Crystal, Space group, Theory, ΔH_f [eV atom⁻¹]
BaMoO₈P₂, P-3, r²SCAN+U, -2.69
C₁₀H₁₆N₁₀OS₂, P-1, r²SCAN+rVV10, -0.11
CaLa3Rh8, R3m, r2SCAN, -0.66
Br₇Cs₄U, C2/m, r²SCAN+U, -1.95
Br₁₂HgMg₅, C2/m, r²SCAN+rVV10, -1.51
KY(SeO3)2, Pnma, r2SCAN, -1.94
F₁₀NpRb₄, I4/m, r²SCAN+U, -3.06
MoNa₂O₆Pa, C2/m, r2SCAN, -2.67
CoFeLi₄O₆, P1, r²SCAN+U, -1.76
Ba₂F₂GeTe₂, P-4m2, r²SCAN+rVV10, -2.36
CuGe₆Ho₂, Amm2, r2SCAN, -0.43
IrRh₇, Fm-3m, r2SCAN, -0.01